Calculated properties

Within PBE, a slab model of the (001) surface of Rh (thickness ~12 Å, Pt replacing the outermost Rh atoms) is found to have a computed energy band gap of 0.00 eV.

Within PBE, the wurtzite InP (10-10) surface (space group #186) (film 14.6 angstroms in thickness) is found to have a VBM depth below vacuum of 5.16 eV. Experiment gives InP (F-43m) an ionisation energy of 5.85 eV.

Within WC, the CdSiCTe (11-20) surface (space group #160) (film 7.8 angstroms in thickness) is found to have a computed minimum direct band gap of 0.724 eV.

Within PET-OMAD-S (machine-learned potential), Si3Ge (space group #115) is found to have a cell volume per atom of 20.6 Å3/atom.

Within PBE, a neutral Sn vacancy in KAu4Sn2 (space group I4/mcm) (28-atom cell) is found to have an average displacement of first-nearest-neighbor atoms away from the defect site of -0.049 Å and a largest displacement magnitude among host-lattice atoms of 0.256 Å.

A 2D slab of Mo4Te5Se3 was studied in PBE (remark: doubtful: the cell and its end members may not have kept one structure), where its alloy formation energy referenced to the corresponding MoSe2 and MoTe2 sheets equals 8.735 meV/atom.

CrGe2Se2S (space group #71) was studied in WC, where its computed energy band gap equals 0.00 eV.

A substitutional Al impurity at the Si site (next to 2 Ge, 2 Ir and 4 Pt) in IrPtGeSi (space group #6) (with 25% aluminum) was studied in PBEsol, where its density of states within about 0.4 eV of the Fermi energy equals 0.235 states/eV per atom.

A 2D slab of Mo4TeSeS6 was studied in HSE03 (remark: doubtful), where its E_vac − E_CBM equals 3.81 eV.

Ga4AlPAs4 (space group #119) was studied in PBEsol (remark: doubtful), where its static dielectric constant equals 14.6.

Within LDA, GaAl5As6 (space group #25) is found to have a cell volume per atom of 22.3 Å3/atom.

the FeB-type ZrSi (010) surface (film 7.5 angstroms in thickness) was studied in rVV10 (remark: doubtful: it includes the strain energy of another functional's geometry), where its surface energy γ equals 1.94 J m⁻².

Within PBE+D3, the ε-Ag3Sn (100) surface (space group #59) (film 11.9 angstroms in thickness) is found to have a work function Φ of 4.44 eV.

A 2D slab of W2S3Se (space group #6) (2 layers thick) was studied in PBE+D3(BJ) (remark: doubtful), where its VBM depth below vacuum equals 4.76 eV.

A slab model of the (010) surface of AlBN2 (about 10 Å thick, orientation given in the ordered crystal's axes, with indium in place of the outermost aluminum) was studied in HSE06, where its computed energy band gap equals 0.00 eV.

Within r2SCAN, a neutral O interstitial in Ti4CN3 (space group #65) (32-atom supercell) is found to have a largest displacement magnitude among host-lattice atoms of 0.311 Å.

Within PET-OMat-S (machine-learned potential), S substituting for As in Al2PAs (space group R3m) (under +1.5% of biaxial strain in the (0001) plane ({111} on the underlying cubic axes), 1 in 7) is found to have an energy of substitution of -0.47 eV.

Within vdW-DF-C09, the ZrTiO4 (100) surface (space group #31) (film 5.8 angstroms in thickness) is found to have an E_vac − E_CBM of 3.34 eV.

A neutral Nb vacancy in NbWSi4 (space group Cmmm) (36-atom cell) was studied in PBEsol, where its average displacement of first-nearest-neighbor atoms away from the defect site equals -0.078 Å and its largest displacement magnitude among host-lattice atoms equals 0.131 Å.

zinc-blende CdS was studied in PBEsol, where its bulk modulus K equals 62 GPa. Experimentally, CdS (wurtzite, P63mc) has a bulk modulus of 62.7 GPa.

Within RPBE, the AgRu (11-20) surface (space group #187) (film 5.4 angstroms in thickness) (remark: doubtful: it includes the strain energy of another functional's geometry) is found to have a surface energy γ of 1.14 J m⁻².

Within PBEsol, the hexagonal perovskite CsMgCl3 (11-20) surface (film 11.2 angstroms in thickness) is found to have a VBM depth below vacuum of 6.62 eV.

Within PBEsol, Al2AsPO8 (space group #82) is found to have a lattice constant a of 7.184 Å and a unit cell dimension c of 14.98 Å.

Within optB88-vdW, a 2D slab of ε-InSe (space group #187) (layer count 1) is found to have a VBM depth below vacuum of 6.25 eV.

A 2D slab of WTeSe was studied in LDA (remark: doubtful), where its work function Φ equals 4.73 eV.

Within PET-OMat-S+D3(BJ) (machine-learned potential), the α-V2O5 (010) surface (space group #59) (film 17.3 angstroms in thickness) is found to have a surface energy γ of 0.85 J m⁻².

Within r2SCAN, Ta2NbN5 (space group Cmc21) (remark: doubtful: it includes the strain energy of another functional's geometry) is found to have a mixing energy relative to Ta3N5 and Nb3N5 in the Cmcm structure of -0.760 meV/atom.

the KBrF6 (11-20) surface (space group #148) (film 3.8 angstroms in thickness) was studied in LDA, where its computed minimum direct band gap equals 3.807 eV.

SrSnP (space group #129) was studied in r2SCAN, where its cell volume per atom equals 28.7 Å3/atom.

Within r2SCAN, the (110) surface of MnFeNi (space group Pmmm) (6.0 Å film) is found to have a net magnetic moment μ of 2.35 μB/atom.

Within WC, the SnGe5 (010) surface (space group #44) (18.5 Å layer with hydrogen surface passivation) is found to have a VBM depth below vacuum of 4.08 eV.

NaLiNb2O6 (space group #15) was studied in PBEsol, where its θD^el equals 362.1 K.